monoclinic C<sub>16</sub>H<sub>12</sub>N<sub>6</sub>Pd in P2<sub>1</sub>/c by r²SCAN+rVV10 => H 1s orbital occupancy per atom 0.7, mean energy of the filled hydrogen 1s states measured from the valence band edge -6.47 eV